First-principles data

According to r2SCAN+rVV10, the reaction Ti-O + NH3 → Ti-NH2 + H-O of one molecule with one Ti-O bond in SrTiO3 (amorphous) (at one 1.77 Å bond picked for a low transition state, with the attacked Ti bonded to 5 O, and the leaving O to 1 Ti and 3 Sr at angles of 91°, 100° and 147° to the bond, at the transition state) (remark: a learned potential made the glass; other bonds change too; the attacked bond doesn't fully break) has a Bader charge on Ti at the site of attack of 2.23 e, a leaving O Bader charge of -1.35 e, a QTAIM charge of the molecule's N atom of -1.41 e and a Bader charge of the transferred hydrogen of 0.52 e.